Crystal; Method; r(As-N), leaving ligand, reactant geometry [Å]; Total bond order to the leaving ligand (Wiberg-Mayer analysis); Relaxed bond force constant k_relaxed for the bond that dissociates [N/m]; q_Bader(leaving ligand) in the reactant [e]; Unrelaxed electronic dissociation energy [kJ/mol]
the gas-phase reaction AsMe2(NMe2) → AsMe2 + NMe2; PBE0-D3(BJ); 1.858; 0.89; 274; -0.49; 243